DFT results

hybrid DFT (HSE06) run on Ta2Pb (I4/mmm) finished: density of states within about 0.2 eV of the Fermi energy = 0.295 states/eV per atom, mean carrier speed at the Fermi energy = 6.202 10⁵ m/s
DFT (r2SCAN) run on ilmenite-type LiNbO3 (R-3), -1% biaxial strain in the (11-20) plane finished: minimum optical phonon frequency ω_min at the Γ point (imaginary modes negative) = 175.8 cm⁻¹
MACE-MPA-0 (machine-learned potential) run on Mo3SiGe5 (C2) finished: V/N = 15.1 Å³/atom
r2SCAN+rVV10 run on Mn2YBiO6 (R3) finished: maximum local spin moment = 3.820 μ_B